Al₂Ru₃CoNb₄ in C2, No. 5 by PET-OMat-S (machine-learned potential) → VRH shear modulus G 38.00 GPa, polycrystalline Young's modulus (Hill) 106.8 GPa, maximum phonon frequency at Γ (simulation cell) 390.8 1/cm, ν_VRH 0.405, polycrystalline longitudinal sound velocity 5.417 km/s, transverse sound velocity vt of the polycrystalline aggregate 2.164 km/s
PtPdV6Si3Ge in Pm by PET-OMat-S (machine-learned potential) → VRH shear modulus G 54.73 GPa, polycrystalline Young's modulus (Hill) 148.5 GPa, maximum phonon frequency at Γ (simulation cell) 418.0 1/cm, enthalpy of mixing ΔH_mix from the Pm end members PtPdV₆Si₄ and PtPdV₆Ge₄ 4.751 meV/atom, ν_VRH 0.357, polycrystalline longitudinal sound velocity 5.667 km/s
Sn₃CuZn₃SiP₈ in C2, No. 5 by PET-MAD-S 1.6 (machine-learned potential) → VRH shear modulus G 39.55 GPa, polycrystalline Young's modulus (Hill) 100.2 GPa, maximum phonon frequency at Γ (simulation cell) 421.0 1/cm, enthalpy of mixing ΔH_mix from the C2 end members Zn₄Sn₃SiP₈ and Cu₄Sn₃SiP₈ -5.311 meV/atom, ν_VRH 0.267, polycrystalline longitudinal sound velocity 5.353 km/s
FeCo4Pt in P6/mmm by MACE-MPA-0 (machine-learned potential) → VRH shear modulus G 63.83 GPa, polycrystalline Young's modulus (Hill) 173.8 GPa, elastic tensor component C11 350.7 GPa, elastic tensor component C12 161.2 GPa, elastic tensor component C13 129.6 GPa, elastic tensor component C33 340.4 GPa